Calculated properties

1. zinc blende Zn0.67Mg0.33O doped with Y on 8.33% of cation sites, charge-compensated by cation vacancies on 4.17% of cation sites, no applied stress, one SQS realization with cell contents Zn26Mg16Y4O48: PBEsol (remark: not checked against measurements) a 4.584 angstrom